Simulation summary

[mBEEF] monoclinic FrCdI₃ (francium cadmium iodide) (C2/m), (001)-oriented surface, film thickness 6.1 Å: electron affinity = 2.65 eV
[LDA] rhombohedral As₂SSe₂ (R-3m), free-standing 2D crystal, 1 layer thick: electron affinity = 4.77 eV
[HSE06] monoclinic AgTl₃Te₂ (silver thallium telluride) (P2₁/c), (100)-oriented surface, film thickness 9.9 Å: electron affinity = 3.52 eV
[r2SCAN+rVV10] NaCoF3 (Pnma), (100) surface, 8.4 Å film (remark: not the ground state): electron affinity = 3.79 eV
[SOGGA] Rb₂MgHF₃, (100) thin film, film thickness ca. 10 Å, Miller indices {100} in the underlying tetragonal lattice, Tl substitution at the outermost Rb positions: electron affinity = 2.68 eV
[LDA] In3P2As (Cc), (010) surface, 18.9 Å film: electron affinity = 4.57 eV
[r2SCAN] orthorhombic MgCdZnSe₃ (magnesium cadmium zinc selenide) (Imm2), (010)-oriented surface, film thickness 4.2 Å: electron affinity = 3.47 eV
[r2SCAN] LaInO3 (P21/m), (010) surface, 6.1 Å film: electron affinity = 2.37 eV
[TASK] monoclinic SiSTe (P2₁/c), free-standing 2D crystal, thickness of 2 layers: electron affinity = 2.85 eV
[r2SCAN+rVV10] KCNS (Pbcm), (010) surface, 16.4 Å film: electron affinity = 1.61 eV
[mBEEF] Y2AsSb, (11-20) film, about 8 Å thick (on the ordered crystal's own axes): electron affinity = 3.87 eV
[r2SCAN] ZrW₂O₈ (zirconium tungsten oxide), As(O) defect (1-fold site) in a sheet, substitution level 1/24 (remark: doubtful): electron affinity = 6.05 eV